Computed values

| formula | symmetry | system | functional | remark | C_Q(¹¹⁵In) [MHz] | nuclear quadrupole coupling asymmetry η |
|---|---|---|---|---|---|---|
| bixbyite diindium trioxide | Ia-3 | pair made of a zinc dopant on an indium site and an aluminum dopant on an indium site, charge 0, spin 1/2, on the In site with 6 O at a mean 2.18 Å and the In site with 6 O at a mean 2.19 Å, about C1 symmetry, nucleus: In with 6 O at 2.13 to 2.27 Å, 4.89 Å from the atom with the most spin | HSE06 | a lower, rearranged state exists; the sign means little, as η is near 1 | -96.7 | 1 |